Simulation summary

When H2 adsorbed on Si-terminated IrSi(011) (axes b < a < c) precovered with 12.7 F per nm² (1.57 nm² cell) is calculated with optB88-vdW//rev-vdW-DF2 (remark: the same calculation in rev-vdW-DF2 missed its lab check on clean surfaces; the surface itself rearranges; the layer rearranges into a lower form than its reference; an adsorbed state may be short-lived; the layer has a lower arrangement that the search missed; the search may have missed a lower arrangement of the layer; may include a further rebuilding of the surface; the layer is metastable), the adsorption energy ΔE_ads (exothermic negative) is -0.07 eV and the change in adsorption energy relative to the clean surface (positive = weaker binding) is 0.00 eV. When SiH(CH3)3 on Me-amd-precovered Ru(0001) (3.1 Me-amd/nm²) (1.59 nm² cell, Me-amd: N,N'-dimethylacetamidinate) is calculated with optB88-vdW//rev-vdW-DF2 (remark: the same calculation in rev-vdW-DF2 missed its lab check on clean surfaces), the adsorption energy ΔE_ads (exothermic negative) is -0.56 eV. When SF6 on GaN(0001) where each top Ga atom carries either NH2 (three in four) or NH3 (one in four) (coverage 0.95 per nm², intact) is calculated with RPBE-D3//r2SCAN+rVV10 (remark: not checked against measurements; the slab has an unscreened polarization field), the adsorbate binding energy Eb (more negative = stronger binding) is -0.18 eV. We ran r2SCAN+rVV10//rev-vdW-DF2 on CH3CH(CH3)OH adsorbed on Mo(110) precovered with 1.1 PhMe per nm² (1.75 nm² cell) (remark: the same calculation in rev-vdW-DF2 missed its lab check on clean surfaces) and found that its adsorption energy ΔE_ads (exothermic negative) is -1.02 eV. We ran optB88-vdW//rev-vdW-DF2 on Ru(tmm)(CO)3 adsorbed on Al-terminated RuAl(100) precovered with 6.2 CH3 per nm² (1.61 nm² cell, tmm: trimethylenemethane) (remark: the same calculation in rev-vdW-DF2 missed its lab check on clean surfaces) and found that its adsorption energy ΔE_ads (exothermic negative) is -0.83 eV and its change in adsorption energy relative to the clean surface (positive = weaker binding) is 0.88 eV. We ran RPBE//rev-vdW-DF2 on vtms adsorbed on Al/Cu-terminated θ-CuAl2(101) (vtms: vinyltrimethylsilane, SiC5H12) (remark: the same calculation in rev-vdW-DF2 missed its lab check) and found that its adsorption energy ΔE_ads (exothermic negative) is 0.17 eV and its energy of formation from CH4(g), SiH4(g) and H2(g) is 3.85 eV. We ran r2SCAN+rVV10 on Ta(NtBu)(NEt2)3 adsorbed on bare β-Si3N4(0001) (coverage 0.67 per nm², intact) (remark: not checked against measurements; the surface is metastable, as it has a lower form) and found that its adsorbate binding energy Eb (more negative = stronger binding) is -4.29 eV. When MoI4/Si-terminated Mo3Si(110) with an H precoverage of 14.8 nm⁻² (1.35 nm² cell) is calculated with RPBE//rev-vdW-DF2 (remark: the same calculation in rev-vdW-DF2 missed its lab check on clean surfaces; the layer rearranges into a higher form than its reference, and a lower one may exist; an adsorbed state may be short-lived), the adsorption energy ΔE_ads (exothermic negative) is -1.09 eV. We ran RPBE//rev-vdW-DF2 on chd adsorbed on Rh(111) precovered with 9.9 F per nm² (1.01 nm² cell, chd: 1,3-cyclohexadiene) (remark: the same calculation in rev-vdW-DF2 missed its lab check on clean surfaces) and found that its adsorption energy ΔE_ads (exothermic negative) is -0.38 eV and its change in adsorption energy relative to the clean surface (positive = weaker binding) is 0.32 eV. When SiH2I2 adsorbed on Ni/Si-terminated NiSi(111) precovered with 1.3 iPr-amd per nm² (1.54 nm² cell, iPr-amd: N,N'-diisopropylacetamidinate) is calculated with optB88-vdW//rev-vdW-DF2 (remark: the same calculation in rev-vdW-DF2 missed its lab check on clean surfaces; an adsorbed state may be short-lived), the adsorption energy ΔE_ads (exothermic negative) is -0.81 eV. When Ir(CH2CHCH2)3 adsorbed on Ir(111) precovered with 5.6 NH per nm² (1.61 nm² cell) is calculated with rev-vdW-DF2 (remark: this method missed its lab check on clean surfaces; the layer has a lower arrangement that the search missed; the search may have missed a lower arrangement of the layer), the adsorption energy ΔE_ads (exothermic negative) is -0.77 eV. When WCl5 adsorbate on the (110) face of fluorinated rutile TiO2, 5.2 terminal F/nm² and 5.2 bridging F/nm² (coverage 0.87 per nm², intact) is calculated with RPBE-D3//r2SCAN+rVV10 (remark: not checked against measurements; a self-trapped state could be lower; the gap nearly closes, so it's sensitive to the cell and method; depends on the slab's thickness; the surface is metastable, as it has a lower form), the adsorbate binding energy Eb (more negative = stronger binding) is -1.23 eV. When WF6 adsorbed on the clean m-ZrO2(001) surface (coverage 0.93 per nm², intact) is calculated with ωB97M-V//r2SCAN+rVV10 (remark: not checked against measurements; the surface is metastable, as it has a lower form; at best metastable, as a reacted form is lower in r2SCAN+rVV10; a bond of the surface opens), the adsorbate binding energy Eb (more negative = stronger binding) is -3.68 eV. When SiH2I2 on an otherwise clean Cu(100) surface (coverage 0.99 per nm², intact) is calculated with rev-vdW-DF2 (remark: the same calculation in r2SCAN+rVV10 missed its lab check; at best metastable, as a reacted form is lower in r2SCAN+rVV10), the adsorbate binding energy Eb (more negative = stronger binding) is -1.08 eV. When SiCl4* on CH3-precovered Si-terminated t-WSi2(112) (4.8 CH3 per nm²) (1.24 nm² cell) is calculated with optB88-vdW//rev-vdW-DF2 (remark: the same calculation in rev-vdW-DF2 missed its lab check on clean surfaces), the adsorption energy ΔE_ads (exothermic negative) is -0.36 eV and the change in adsorption energy relative to the clean surface (positive = weaker binding) is 0.16 eV. We ran RPBE-D3//r2SCAN+rVV10 on C2H4 adsorbed on a bare MgO(100) slab (coverage 0.71 per nm², intact) and found that its adsorbate binding energy Eb (more negative = stronger binding) is -0.35 eV. We ran r2SCAN+rVV10 on W(NtBu)2(NMe2)2 adsorbed on hydroxylated bixbyite In2O3(111), with 3.4 bridging OH per nm² (coverage 0.56 per nm², intact) (remark: not checked against measurements; a bond of the surface opens) and found that its adsorbate binding energy Eb (more negative = stronger binding) is -1.93 eV. We ran RPBE-D3//r2SCAN+rVV10 on MoO2Cl2 adsorbed on Si(111), with one OH on each top Si atom (coverage 0.87 per nm², intact) (remark: not checked against measurements; the gap nearly closes, so it's sensitive to the cell and method; an idealized termination; at best metastable, as a reacted form is lower in r2SCAN+rVV10) and found that its adsorbate binding energy Eb (more negative = stronger binding) is -0.65 eV. We ran HSE06-D3//r2SCAN+rVV10 on Hf(NMe2)4 adsorbed on GaAs(100)-(2×2), ending in As-S pairs (coverage 0.78 per nm², intact) (remark: not checked against measurements; a bond of the surface opens) and found that its adsorbate binding energy Eb (more negative = stronger binding) is -1.48 eV. When Ru(EtCp)2 adsorbed on bare Ge(100), with buckled dimers (p(2×2)) (coverage 0.78 per nm², intact) is calculated with RPBE-D3//r2SCAN+rVV10 (remark: the same calculation in r2SCAN+rVV10 missed its lab check; partly dissociated, with a bond stretched by over 18%), the adsorbate binding energy Eb (more negative = stronger binding) is -0.99 eV. We ran rev-vdW-DF2 on PH3* on the Si-terminated hexagonal MoSi2(10-11) surface (remark: this method missed its lab check) and found that its adsorption energy ΔE_ads (exothermic negative) is -1.01 eV. We ran RPBE-D3//r2SCAN+rVV10 on HCOOH/a-HfO2 (6.7 F nm⁻²) (coverage 0.84 per nm², intact) (remark: not checked against measurements; one small patch, and a learned potential made the glass; the surface is metastable, as it has a lower form; at best metastable, as a reacted form is lower in r2SCAN+rVV10; a bond of the surface opens) and found that its adsorbate binding energy Eb (more negative = stronger binding) is -1.23 eV. When TaCl5/Al-terminated Al3Ta(110) with an H precoverage of 17.2 nm⁻² (1.4 nm² cell) is calculated with rev-vdW-DF2 (remark: this method missed its lab check on clean surfaces; the surface itself rearranges; it may split as it lands; the search may have missed a lower arrangement of the layer; may include a further rebuilding of the surface), the adsorption energy ΔE_ads (exothermic negative) is -1.58 eV. When AlCl3 adsorbed on the F-precovered (11.9 nm⁻²), Al/Rh-terminated RhAl(110) surface (1.01 nm² cell) is calculated with rev-vdW-DF2 (remark: this method missed its lab check on clean surfaces; the surface itself rearranges; the layer rearranges into a lower form than its reference; an adsorbed state may be short-lived; it may split as it lands; may include a further rebuilding of the surface), the adsorption energy ΔE_ads (exothermic negative) is -1.66 eV.